First-principles data

formula  space group  method  ΔH_f [eV per atom]  experiment
Sr₃SnH₂  Cmcm  r2SCAN+rVV10  -0.72  -
Ir₅Sn₄I₂  P3̄m1  r2SCAN  -0.11  -
SrCO₃·H₂O  Cmcm  r2SCAN+rVV10  -1.89  -
BeIn15As15Te  Cm  HSEsol  -0.34  -
Ba₃Al₂P₄  Pnma  r2SCAN  -1.18  -
Yb₆Cu₂₂Al  Fm3̄m  r2SCAN  -0.19  -
magnesium sulfate  Cmcm  r2SCAN  -2.12  formation enthalpy -1284.9 kJ/mol (298 K)
BaTh4(AsO4)6  C2  r2SCAN  -2.50  -